DFT results

Formula & Space group & Case & Method & Electronic density of states near the Fermi level (within about 0.4 eV) [states/eV per atom] \\
\hline
La7Pt4Ru & Cm & neutral platinum antisite on the lanthanum site (site 6 of 7), 36-atom cell & r²SCAN+D3(BJ) & 0.664 \\
La3N6W2 & I4/mmm & - & r²SCAN+SOC & 0.343 \\